Calculated properties

Task: estimate the rigid-ion Morse (force field) result for alpha-quartz SiO2.
Answer: E − E(P3121) 0.00 meV atom⁻¹

Task: estimate the PET-OMat-S (machine-learned potential) result for GeS2 (Pa-3, cubic) (remark: doubtful: it includes the strain energy of another functional's geometry).
Answer: E − E(P3121) 325.7 meV atom⁻¹